Crystal & Symmetry & Method & Clamped-ion dielectric permittivity ε(∞) & n & Birefringence Δn & Electronic zero-frequency reflectivity R(0) & Electronic dipole polarizability [Å³ per formula unit] \\
\hline
Al2BiGaO6 & #15 & HSE06 & 3.66 & 1.91 & 0.159 & 0.098 & 14.1 \\